First-principles data

Compound, Symmetry, Case, Functional, Remark, Result
Na2MgSbH, "P4/mmm, No. 123", -, rev-vdW-DF2, -, volume 19 Å³ per atom
SrCuSeF, "P4/nmm, No. 129", "ε_[110] = +2%, uniaxial", DFT-r2SCAN, without LO-TO splitting, highest zone-center phonon frequency 309 cm⁻¹